compound	symmetry	case	functional	remark	result
Al$_{2}$SiO$_{5}$ in the amorphous state	-	one H2 molecule, most stable site in a single supercell, center 2.37 Å from the nearest unperturbed host atom, shortest guest–host distance d(H–O) = 2.27 Å	rev-vdW-DF2 on r2SCAN+rVV10 geometries	not checked against measurements; a learned potential made the glass	solution energy (relative to the free gas, negative if bound) -0.17 eV
wurtzite-structure GaN containing 4.17 at.% magnesium and 4.17 at.% hafnium relative to total cations	-	unstressed, disorder represented by a single Ga$_{44}$Mg$_{2}$Hf$_{2}$N$_{48}$ quasirandom cell	r2SCAN+rVV10	this method missed its lab check	in-plane optical dielectric constant (perpendicular to c) 5.42; electronic contribution-only relative permittivity ε$_{∞}$,33, 3 ∥ c 5.60
atomic H adsorbed on clean Ru(0001)	-	0.99/nm² coverage	r2SCAN+rVV10	-	shortest adsorbate–surface H–Ru distance 1.89 Å
the gas-phase silylation MoI4 + SiH4 → Mo(SiH3)I3 + HI	-	-	CCSD(T)//ωB97X-D3(BJ)	not checked against measurements	ΔH$_{r}$(T = 298 K) 99.9 kJ mol⁻¹
distorted cubic TaN(100), bare, with adsorbed MoCl$_{5}$	-	undissociated, 0.65 molecules/nm²	r2SCAN+rVV10	the thin slab distorts; the surface is metastable, as it has a lower form	shortest adsorbate–surface Mo–Ta distance 2.76 Å; shortest adsorbate–surface Cl–Ta distance 2.41 Å; shortest adsorbate–surface Mo–N distance 2.23 Å; largest change in Mo-Cl bond length on adsorption 0.281 Å
PdSi	Pnma	Si vacancy	PBEsol	the same calculation in r2SCAN missed its lab check on diffusion in compounds	migration energy along a 1.26 eV; Q$_{a}$ (E$_{f}$ + E$_{m}$), stoichiometric crystal at 300 °C 2.21 eV; migration barrier along b 0.93 eV; activation energy for diffusion along b (formation + migration), stoichiometric crystal at 300 °C 1.88 eV; migration barrier along c 1.26 eV; activation energy for diffusion along c (formation + migration), stoichiometric crystal at 300 °C 2.21 eV
Ge(001)-(2×1):H surface (termination intact outside the sites involved)	-	band of the rock of SiH3 bonded to Ge (4 modes per cell) at the reacting site after the step Si2H6(g) → SiH3* + SiH3* (at the two atoms of one dimer (bare Ge and bare Ge)), computational cell 2.6 nm² in area	r2SCAN+rVV10	not checked against measurements; this method's intensities are noisy on Si and Ge, and weak ones by twofold or more; the product may have lower forms	IR band intensity per simulation cell (electric field along the surface normal) 1.0 km/mol
aluminum-doped Hf$_{0.75}$Zr$_{0.25}$O$_{2}$ in the polar Pca2_1 phase, Al on 12.5% of cation sites with compensating V_O on 3.12% of O sites	-	mechanically free, single Hf$_{21}$Zr$_{7}$Al$_{4}$O$_{62}$ SQS, monodomain, long axis as 1, polarization as 3, sign of P taken from the fluorite reference	LDA	not checked against measurements	substrate-clamped piezoelectric response d33,f along c -6.80 pm/V